Computed values

compound	theory	remark	heat of reaction at 298 K (ΔH) [eV]
reaction TiCl4(g) + 5/2 SiH3N(CH3)2(g) → TiSi2(s) + 5/2 CH3NCH2(g) + 1/2 SiCl2(g) + 7/2 H2(g) + 3 HCl(g)	ωB97M-V with measured sublimation enthalpies and rev-vdW-DF2's formation energy of the solid	this method missed its lab check	5.15